Computed values

At the SCAN level, CaIr5 in #191 shows a density of states within about 0.2 eV of the Fermi energy of 1.403 states/eV per atom.
At the DFT-HSE06 level, KP6 in #221 (remark: doubtful) shows a density of states within about 0.2 eV of the Fermi energy of 0.182 states/eV per atom.